a mean-field microkinetic model on RPBE//rev-vdW-DF2 (worse than guessing on published processes) run on thermal ALD of Mo on Mo(110) from Mo(CH2CHCH2)4, then O3, doses: 10 Pa for 2 s then 100 Pa for 10 s, with 5 s purges (remark: this model missed its lab check; the precursor already loosens a ligand as it lands; the model has no sink for the precursor's carbon, so any that stays limits growth; saturation is unsure, as dense layers rebuild the surface; no growth of Mo, with solid Mo4O11 favoured; that may be false, as this functional puts deposition too far uphill) finished: net Mo growth per cycle (100 °C) = 0.00 atoms/nm², net Mo growth per cycle (200 °C) = 0.00 atoms/nm², net Mo growth per cycle (300 °C) = 0.00 atoms/nm²